Task: estimate the DFT (PBEsol) result for Heusler LiPd2Ga.
Answer: formation enthalpy -0.70 eV/atom

Q: What does DFT (PBEsol) give for ordered Ga0.75Al0.25N (P3m1, #156)?
A: The cell length a is 3.165 Å and the c is 10.29 Å.

Q: What does DFT (PBE) give for NaBiZrTiO6 (Cm, #8)?
A: The density is 4.675 g/cm3, the average distance from each atom to its closest neighbor is 1.983 Å, the cell length a is 11.08 Å, the cell length b is 5.632 Å, the c is 5.773 Å and the β (conventional cell) is 112.9 deg.

Q: What does DFT (PBE) give for GdInN2 (R-3m, #166)?
A: The net magnetic moment μ is 1.75 Bohr magnetons per atom.